Relaxed structures from a DFT study of gaseous Cr(CO)4(CNMe); name: tetracarbonyl(methyl isocyanide)chromium

They can include metastable forms and fragments. An ion may have rearranged or come apart. Learned potentials proposed many of the starting structures.

The neutral form of Cr(CO)4(CNMe) (6 C, 1 Cr, 3 H, 1 N and 4 O atoms, singlet), relaxed in ωB97X-D3(BJ):
15
pbc="F F F"
Cr -1.167 0.386 0.524
C -2.091 -0.698 -0.741
O -2.644 -1.289 -1.55
C -2.798 1.199 1.001
O -3.785 1.724 1.259
C -0.252 1.533 1.741
O 0.295 2.276 2.419
C -0.886 1.626 -0.799
O -0.698 2.398 -1.634
C 0.531 -0.581 0.132
N 1.528 -1.117 -0.13
C 2.752 -1.744 -0.486
H 3.325 -1.98 0.422
H 3.341 -1.064 -1.118
H 2.549 -2.67 -1.041

The cation of Cr(CO)4(CNMe) (6 C, 1 Cr, 3 H, 1 N and 4 O atoms, charge +1, quartet), relaxed in ωB97X-D3(BJ):
15
pbc="F F F"
Cr 0.464 1.4 -0.177
C 1.6 1.14 -1.829
O 2.229 0.97 -2.75
C 2.152 1.339 0.932
O 3.09 1.286 1.557
C -0.467 2.277 1.388
O -0.995 2.748 2.266
C -1.026 2.067 -1.368
O -1.87 2.417 -2.031
C -0.212 -0.637 0.09
N -0.57 -1.722 0.226
C -1.016 -3.071 0.393
H -2.11 -3.097 0.298
H -0.554 -3.695 -0.383
H -0.714 -3.423 1.389

The anion of Cr(CO)4(CNMe) (6 C, 1 Cr, 3 H, 1 N and 4 O atoms, charge -1, doublet), relaxed in ωB97X-D3(BJ):
15
pbc="F F F"
Cr -1.11 0.398 0.453
C -2.012 -0.781 -0.694
O -2.553 -1.493 -1.432
C -2.705 1.307 0.815
O -3.69 1.89 1.022
C -0.216 1.403 1.762
O 0.356 2.04 2.544
C -0.571 1.473 -0.901
O -0.218 2.161 -1.776
C 0.375 -0.778 0.417
N 1.339 -1.502 0.359
C 2.512 -1.52 -0.478
H 3.42 -1.434 0.142
H 2.501 -0.69 -1.207
H 2.569 -2.473 -1.027

The neutral form of Cr(CO)3(CNMe) (5 C, 1 Cr, 3 H, 1 N and 3 O atoms, singlet), relaxed in ωB97X-D3(BJ):
13
pbc="F F F"
Cr 1.486 0.191 -0.607
C 2.873 0.194 -1.875
O 3.665 0.167 -2.708
C 0.392 1.003 -1.821
O -0.317 1.493 -2.59
C 0.942 -1.437 -1.227
O 0.574 -2.455 -1.63
C 0.062 0.209 0.798
N -0.837 0.184 1.536
C -1.986 0.125 2.369
H -2.477 -0.852 2.248
H -2.688 0.922 2.086
H -1.691 0.256 3.42

The cation of Cr(CO)3(CNMe) (5 C, 1 Cr, 3 H, 1 N and 3 O atoms, charge +1, sextet), relaxed in ωB97X-D3(BJ):
13
pbc="F F F"
Cr 0.86 0.829 0.965
C 0.36 0.33 3.009
O 0.096 0.066 4.069
C 0.507 2.938 0.641
O 0.323 4.033 0.469
C 2.951 0.41 0.618
O 4.038 0.189 0.432
C -0.352 -0.337 -0.386
N -0.997 -0.96 -1.11
C -1.797 -1.731 -2.009
H -2.772 -1.239 -2.129
H -1.933 -2.737 -1.591
H -1.284 -1.792 -2.978

The anion of Cr(CO)3(CNMe) (5 C, 1 Cr, 3 H, 1 N and 3 O atoms, charge -1, doublet), relaxed in ωB97X-D3(BJ):
13
pbc="F F F"
Cr 1.45 -0.196 -0.41
C 2.764 -0.403 -1.711
O 3.501 -0.524 -2.609
C 0.642 1.144 -1.312
O 0.104 2.009 -1.887
C 0.34 -1.373 -1.213
O -0.392 -2.129 -1.724
C 0.423 -0.008 1.195
N -0.392 0.129 2.092
C -1.826 0.303 1.919
H -2.363 -0.51 2.434
H -2.11 0.304 0.851
H -2.141 1.255 2.376
